First-principles data

Pb2CN2Cl2 (space group C2/m) by DFT-HSE06 => electron effective mass 0.66 m_e
Ag2PtCu4Al3 (space group P3m1) by MACE-MPA-0 (machine-learned potential) => lowest optical phonon at the zone centre (negative if imaginary) 33.99 cm⁻¹